Computed values

crystal & space group & system & method & result \\
\hline
tin germanide SnGe & P6$_3$mc & uniaxial ε_[0001] = +2.4%, ε$_⊥$ = 0 & MACE-MPA-0 (machine-learned potential) & E$_{strained}$ − E$_{unstrained}$ 5.074 meV per atom; uniaxial tensile stress (negative in compression) 2.232 GPa \\
lead tin selenide Pb$_6$SnSe$_7$ & I4/mmm & uniaxial ε_[001] = +2%, ε$_⊥$ = 0 & GFN1-xTB (tight binding) & E$_{strained}$ − E$_{unstrained}$ 7.522 meV per atom; uniaxial tensile stress (negative in compression) 4.211 GPa \\
zinc-blende indium phosphide & F$\bar{4}$3m & biaxial ε$_∥$ = -1.2%, (001) plane & SevenNet-l3i5+D3(BJ) (machine-learned potential) & E$_{strained}$ − E$_{unstrained}$ 2.611 meV per atom; direction-averaged in-plane stress σ$_{ip}$ (positive for tension) -1.348 GPa \\
Rb2K3Cl5 & C2/m & +2.4% biaxial strain in the (010) plane & SevenNet-0 (machine-learned potential) & E$_{strained}$ − E$_{unstrained}$ 2.302 meV per atom; direction-averaged in-plane stress σ$_{ip}$ (positive for tension) 0.474 GPa \\
stannite CZTSe & - & biaxial ε$_∥$ = -0.8%, (001) plane & DFT (PBEsol) & E$_{strained}$ − E$_{unstrained}$ 0.703 meV per atom; direction-averaged in-plane stress σ$_{ip}$ (positive for tension) -0.579 GPa \\
Rb$_4$HCl$_3$ & P4/mmm & biaxial ε$_∥$ = -0.5%, (100) plane & DFT (PBE) & E$_{strained}$ − E$_{unstrained}$ 0.368 meV per atom; direction-averaged in-plane stress σ$_{ip}$ (positive for tension) -0.132 GPa \\
Sr2TiSnO6 & Fm-3m & +1% biaxial strain in the (001) plane & PET-MAD-S 1.6 (machine-learned potential) & E$_{strained}$ − E$_{unstrained}$ 2.730 meV per atom; direction-averaged in-plane stress σ$_{ip}$ (positive for tension) 3.412 GPa \\
cadmium zinc oxide CdZnO$_2$ & Pmc2$_1$ & biaxial ε$_∥$ = +2.25%, (010) plane & PBE+D3(BJ) & E$_{strained}$ − E$_{unstrained}$ 4.954 meV per atom; direction-averaged in-plane stress σ$_{ip}$ (positive for tension) 2.499 GPa \\
rock-salt yttrium nitride & - & under uniaxial strain of -4.5% in the [110] direction & DFT (PBE) & E$_{strained}$ − E$_{unstrained}$ 30.26 meV per atom; uniaxial tensile stress (negative in compression) -14.66 GPa \\
bismuth tellurochloride & P6$_3$mc & biaxial ε$_∥$ = -1%, (0001) plane & PBE+D3(BJ) & E$_{strained}$ − E$_{unstrained}$ 1.180 meV per atom; direction-averaged in-plane stress σ$_{ip}$ (positive for tension) -0.556 GPa \\
MnCdSSe & Cm & biaxial ε$_∥$ = -0.5%, (001) plane & SevenNet-0 (machine-learned potential) & E$_{strained}$ − E$_{unstrained}$ 0.213 meV per atom; direction-averaged in-plane stress σ$_{ip}$ (positive for tension) -0.266 GPa \\
B3 hafnium nitride & - & +2.4% biaxial strain in (001), no Poisson relaxation & PET-MAD-S 1.6 (machine-learned potential) & E$_{strained}$ − E$_{unstrained}$ 21.44 meV per atom; direction-averaged in-plane stress σ$_{ip}$ (positive for tension) 9.248 GPa \\
K3TaNb2O9 & P4mm & +1% uniaxial strain along [110] & DFT (PBEsol) & E$_{strained}$ − E$_{unstrained}$ 0.967 meV per atom; uniaxial tensile stress (negative in compression) 2.606 GPa \\
MoTe4Br & - & sheet, +2% uniaxial strain in its plane, at right angles to a shortest lattice vector, other dimensions held & DFT (r2SCAN) & E$_{strained}$ − E$_{unstrained}$ 0.494 meV per atom; uniaxial stress as force per unit width (positive for tension) 0.220 N/m \\
8H-silicon carbide & - & under uniaxial strain of +1% in the [1$\bar{1}$00] direction & Vashishta (force field) & E$_{strained}$ − E$_{unstrained}$ 1.062 meV per atom; uniaxial tensile stress (negative in compression) 3.288 GPa \\
YNbN2S & P-6m2 & +1% uniaxial strain along [0001] & MACE-MPA-0 (machine-learned potential) & E$_{strained}$ − E$_{unstrained}$ 0.690 meV per atom; uniaxial tensile stress (negative in compression) 1.448 GPa \\
HgZnSeTe & R3m & biaxial ε$_∥$ = -3%, (10$\bar{1}$0) plane & DFT (PBE) & E$_{strained}$ − E$_{unstrained}$ 11.37 meV per atom; direction-averaged in-plane stress σ$_{ip}$ (positive for tension) -1.934 GPa \\
Al$_4$N$_3$P & Pm & biaxial ε$_∥$ = +0.5%, (001) plane & DFT (PBE) & E$_{strained}$ − E$_{unstrained}$ 0.526 meV per atom; direction-averaged in-plane stress σ$_{ip}$ (positive for tension) 1.396 GPa \\
cadmium zinc sulfide CdZn$_2$S$_3$ & P3m1 & under uniaxial strain of -3% in the [11$\bar{2}$0] direction & DFT (PBE) & E$_{strained}$ − E$_{unstrained}$ 4.863 meV per atom; uniaxial tensile stress (negative in compression) -2.173 GPa \\
SnZn$_4$SiO$_8$ & F$\bar{4}$3m & under +2.4% shear between [110] and [001] & PET-OMat-S (machine-learned potential) & E$_{strained}$ − E$_{unstrained}$ 1.310 meV per atom; shear component of the stress tensor 1.596 GPa \\
TiGeSi & C2/c & +0.5% uniaxial strain along [100] & PET-OMAD-S (machine-learned potential) & E$_{strained}$ − E$_{unstrained}$ 0.280 meV per atom; uniaxial tensile stress (negative in compression) 1.218 GPa \\
CdZnSSe & Pmm2 & -1% biaxial strain in the (010) plane & Stillinger-Weber (force field) & E$_{strained}$ − E$_{unstrained}$ 2.069 meV per atom; direction-averaged in-plane stress σ$_{ip}$ (positive for tension) -1.400 GPa \\
yttrium hafnium zirconium oxide Y$_4$HfZrO$_{10}$ & Amm2 & biaxial ε$_∥$ = +1.5%, (100) plane & SevenNet-0 (machine-learned potential) & E$_{strained}$ − E$_{unstrained}$ 5.840 meV per atom; direction-averaged in-plane stress σ$_{ip}$ (positive for tension) 3.855 GPa \\
HfZr2NbO8 & P-4m2 & +1% uniaxial strain along [100] & MACE-MPA-0 (machine-learned potential) & E$_{strained}$ − E$_{unstrained}$ 0.608 meV per atom; uniaxial tensile stress (negative in compression) 1.694 GPa \\
magnesium cadmium zinc oxide MgCdZn$_2$O$_4$ & Pm & under uniaxial strain of +2% in the [001] direction & MACE-MPA-0 (machine-learned potential) & E$_{strained}$ − E$_{unstrained}$ 1.600 meV per atom; uniaxial tensile stress (negative in compression) 1.953 GPa \\
magnesium metasilicate & C2/m & under uniaxial strain of +2.25% in the [010] direction & rigid-ion Morse (force field) & E$_{strained}$ − E$_{unstrained}$ 4.475 meV per atom; uniaxial tensile stress (negative in compression) 6.188 GPa \\
orthorhombic LaInO3 & Pnma & -1% biaxial strain in the (001) plane & DFT (PBE) & E$_{strained}$ − E$_{unstrained}$ 2.050 meV per atom; direction-averaged in-plane stress σ$_{ip}$ (positive for tension) -2.104 GPa \\
fluorite-type nickel disilicide & - & +2% biaxial strain in (111), no Poisson relaxation & GFN1-xTB (tight binding) & E$_{strained}$ − E$_{unstrained}$ 7.643 meV per atom; direction-averaged in-plane stress σ$_{ip}$ (positive for tension) 3.764 GPa \\
titanium dioxide & P3$_2$21 & +1.6% biaxial strain in (0001), no Poisson relaxation & PW91 & E$_{strained}$ − E$_{unstrained}$ 5.009 meV per atom; direction-averaged in-plane stress σ$_{ip}$ (positive for tension) 2.485 GPa \\
zinc-blende gallium antimonide & - & biaxial ε$_∥$ = -2%, (001) plane & DFT (LDA) & E$_{strained}$ − E$_{unstrained}$ 6.494 meV per atom; direction-averaged in-plane stress σ$_{ip}$ (positive for tension) -1.919 GPa \\
lithium hydrosulfide & Ama2 & under +4.5% shear between [001] and [010] & PBE+D3 & E$_{strained}$ − E$_{unstrained}$ 2.578 meV per atom; shear component of the stress tensor 1.195 GPa \\
indium gallium nitride InGaN$_2$ & P3m1 & +2.4% biaxial strain in (0001), no Poisson relaxation & MACE-MPA-0 (machine-learned potential) & E$_{strained}$ − E$_{unstrained}$ 13.10 meV per atom; direction-averaged in-plane stress σ$_{ip}$ (positive for tension) 6.027 GPa \\